Simulation summary

Sr$_2$MgIrO$_6$ (strontium magnesium iridium oxide) (I4/m, tetragonal) by DFT-r2SCAN => D$_{calc}$ 6.62 g cm⁻³, decomposition energy ΔE$_d$ (compound minus competing phases) -73 meV atom⁻¹, E$_{coh}$ 5.27 eV/atom
SnNb$_2$O$_5$ (tin niobium oxide) (P2$_1$/c, monoclinic) by r2SCAN+rVV10 => D$_{calc}$ 5.90 g cm⁻³, decomposition energy ΔE$_d$ (compound minus competing phases) 88 meV atom⁻¹, E$_{coh}$ 6.38 eV/atom
RbSc(CO$_3$)$_2$ (C2/c, monoclinic) by DFT-r2SCAN => D$_{calc}$ 3.12 g cm⁻³, decomposition energy ΔE$_d$ (compound minus competing phases) 11 meV atom⁻¹, E$_{coh}$ 5.94 eV/atom
LiRh$_2$Al intermetallic (Fm$\bar{3}$m, cubic) by DFT-r2SCAN => D$_{calc}$ 7.87 g cm⁻³, decomposition energy ΔE$_d$ (compound minus competing phases) 29 meV atom⁻¹, E$_{coh}$ 4.70 eV/atom, DOS at the Fermi level 0.49 per eV per atom
Pd$_2$AuGaO$_5$ (palladium gold gallium oxide) (P2$_1$/m, monoclinic) by DFT-r2SCAN => D$_{calc}$ 8.37 g cm⁻³, decomposition energy ΔE$_d$ (compound minus competing phases) 35 meV atom⁻¹, E$_{coh}$ 4.05 eV/atom, DOS at the Fermi level 0.10 per eV per atom
Ag$_2$Fe$_2$ZrO$_5$ (silver iron zirconium oxide) (P1, triclinic) by r2SCAN+U => D$_{calc}$ 6.50 g cm⁻³, decomposition energy ΔE$_d$ (compound minus competing phases) 102 meV atom⁻¹, DOS at the Fermi level 0.11 per eV per atom
NiRuTaTe2 (P21/m) by r2SCAN+rVV10 => D$_{calc}$ 9.66 g cm⁻³, E$_{coh}$ 5.33 eV/atom, DOS at the Fermi level 0.434 per eV per atom
FePtIrTe$_5$ (iron platinum iridium telluride) (P3m1, trigonal) by DFT-r2SCAN => D$_{calc}$ 8.35 g cm⁻³, decomposition energy ΔE$_d$ (compound minus competing phases) 71 meV atom⁻¹, E$_{coh}$ 3.87 eV/atom, DOS at the Fermi level 0.21 per eV per atom